Task: estimate the r²SCAN+U result for SnTaV2O8 (space group Cmmm).
Answer: nearest neighbours (V–O) 1.96 Å, nearest neighbours (Ta–O) 1.98 Å and nearest neighbours (Sn–O) 2.03 Å

Q: What does r2SCAN give for Ti2NbNi2 (space group P4/mbm)?
A: The nearest neighbours (Ni–Ni) is 2.52 Å, the nearest neighbours (Ti–Ni) is 2.53 Å and the nearest neighbours (Nb–Ni) is 2.80 Å.

Task: estimate the r²SCAN+U result for Fr4NpO5 (space group I4).
Answer: nearest neighbours (Np–O) 2.00 Å and nearest neighbours (Fr–O) 3.02 Å

Q: What does r²SCAN+rVV10 give for NaPbBiBr6 (space group P-31c)?
A: The nearest neighbours (Bi–Br) is 2.87 Å, the nearest neighbours (Na–Br) is 2.97 Å and the nearest neighbours (Pb–Br) is 3.02 Å.

Task: estimate the r²SCAN+U+rVV10 result for Mn(N2H5)2(SO4)2 (space group P-1).
Answer: nearest neighbours (N–H) 1.02 Å, nearest neighbours (S–O) 1.48 Å and nearest neighbours (Mn–O) 2.17 Å

Q: What does r2SCAN give for In5S5Br (space group Pmn21)?
A: The nearest neighbours (In–S) is 2.55 Å and the nearest neighbours (In–Br) is 2.89 Å.

Q: What does r2SCAN give for Rb3NaHg2H8 (space group P-3m1)?
A: The nearest neighbours (Hg–H) is 1.73 Å, the nearest neighbours (Na–H) is 2.35 Å and the nearest neighbours (Rb–H) is 2.81 Å.

Q: What does r2SCAN give for hexagonal Tb2O3?
A: The nearest neighbours (Tb–O) is 2.21 Å.

Task: estimate the r2SCAN result for NaLi2AlF6 (space group R3).
Answer: nearest neighbours (Al–F) 1.81 Å, nearest neighbours (Li–F) 1.88 Å and nearest neighbours (Na–F) 2.18 Å

Q: What does r2SCAN give for KBeScSe3 (space group Cmcm)?
A: The nearest neighbours (Be–Se) is 2.22 Å, the nearest neighbours (Sc–Se) is 2.69 Å and the nearest neighbours (K–Se) is 3.33 Å.

Task: estimate the r2SCAN result for triplite LiCu(SO4)F.
Answer: nearest neighbours (S–O) 1.45 Å, nearest neighbours (Cu–F) 1.89 Å and nearest neighbours (Li–F) 1.89 Å

Q: What does r2SCAN give for Hf2Au8Al (space group Immm)?
A: The nearest neighbours (Au–Al) is 2.53 Å, the nearest neighbours (Au–Au) is 2.83 Å and the nearest neighbours (Hf–Au) is 2.83 Å.

Q: What does r²SCAN+U+rVV10 give for Cs2MnI6 (space group Fm-3m)?
A: The nearest neighbours (Mn–I) is 2.77 Å and the nearest neighbours (Cs–I) is 4.00 Å.

Task: estimate the r²SCAN+rVV10 result for K2SrHfTe4 (space group P2/m).
Answer: nearest neighbours (Hf–Te) 2.89 Å, nearest neighbours (Sr–Te) 3.24 Å and nearest neighbours (K–Te) 3.37 Å

Q: What does r2SCAN give for BaAg2Zn5 (space group Immm)?
A: The nearest neighbours (Ag–Zn) is 2.53 Å, the nearest neighbours (Zn–Zn) is 2.57 Å and the nearest neighbours (Ba–Ag) is 3.41 Å.

Task: estimate the r2SCAN result for Ca3Mg (space group Cmcm).
Answer: nearest neighbours (Ca–Mg) 3.43 Å

Task: estimate the r²SCAN+U+rVV10 result for Fr3Fe2Br8 (space group Cm).
Answer: nearest neighbours (Fe–Br) 2.34 Å and nearest neighbours (Fr–Br) 3.59 Å

Task: estimate the r2SCAN result for ScHfPSe (space group R3m).
Answer: nearest neighbours (Hf–P) 2.54 Å, nearest neighbours (Sc–P) 2.57 Å and nearest neighbours (Hf–Se) 2.79 Å

Q: What does r2SCAN give for NaAgRhCl6 (space group P-31c)?
A: The nearest neighbours (Rh–Cl) is 2.34 Å, the nearest neighbours (Na–Cl) is 2.69 Å and the nearest neighbours (Ag–Cl) is 2.70 Å.

Q: What does r²SCAN+rVV10 give for C18H42B20 (space group P-1)?
A: The nearest neighbours (C–H) is 1.09 Å, the nearest neighbours (H–B) is 1.18 Å and the nearest neighbours (C–C) is 1.21 Å.

Q: What does r²SCAN+rVV10 give for Cs3Cd2SnCl9 (space group P-3m1)?
A: The nearest neighbours (Cd–Cl) is 2.61 Å, the nearest neighbours (Sn–Cl) is 2.75 Å and the nearest neighbours (Cs–Cl) is 3.74 Å.

Q: What does r²SCAN+U+rVV10 give for KLiMnI4 (space group I-4)?
A: The nearest neighbours (Li–I) is 2.73 Å, the nearest neighbours (Mn–I) is 2.76 Å and the nearest neighbours (K–I) is 3.47 Å.

Task: estimate the r²SCAN+rVV10 result for UOBr3 (space group C2/m).
Answer: nearest neighbours (U–O) 2.14 Å and nearest neighbours (U–Br) 2.64 Å

Q: What does r²SCAN+rVV10 give for KMgPaTe3 (space group P21/m)?
A: The nearest neighbours (Mg–Te) is 2.72 Å, the nearest neighbours (Pa–Te) is 3.08 Å and the nearest neighbours (K–Te) is 3.48 Å.

Task: estimate the r2SCAN result for Zr4AuGe (space group P4/mcc).
Answer: nearest neighbours (Au–Au) 2.76 Å, nearest neighbours (Ge–Ge) 2.76 Å and nearest neighbours (Zr–Ge) 2.86 Å

Task: estimate the r2SCAN result for Cs3KTl2F9 (space group P-3m1).
Answer: nearest neighbours (Tl–F) 2.21 Å, nearest neighbours (K–F) 2.53 Å and nearest neighbours (Cs–F) 3.27 Å

Task: estimate the r2SCAN result for La2RuZn2 (space group C2/m).
Answer: nearest neighbours (Ru–Zn) 2.63 Å and nearest neighbours (La–Ru) 2.83 Å

Q: What does r2SCAN give for Pb2HfO6 (space group P42/mnm)?
A: The nearest neighbours (Hf–O) is 2.08 Å and the nearest neighbours (Pb–O) is 2.16 Å.

Task: estimate the r²SCAN+rVV10 result for CaIn5S8 (space group F-43m).
Answer: nearest neighbours (In–S) 2.58 Å and nearest neighbours (Ca–S) 2.64 Å

Task: estimate the r2SCAN result for Mg7Zr (space group Fm-3m).
Answer: nearest neighbours (Mg–Mg) 3.17 Å and nearest neighbours (Mg–Zr) 3.17 Å

Q: What does r2SCAN give for Y2RuCu3Ga4 (space group P-4m2)?
A: The nearest neighbours (Cu–Ga) is 2.39 Å, the nearest neighbours (Ru–Ga) is 2.45 Å and the nearest neighbours (Y–Cu) is 3.09 Å.

Q: What does r2SCAN give for Sc4MgRh2Ga (space group R-3m)?
A: The nearest neighbours (Sc–Rh) is 2.82 Å, the nearest neighbours (Sc–Ga) is 2.83 Å and the nearest neighbours (Sc–Mg) is 2.89 Å.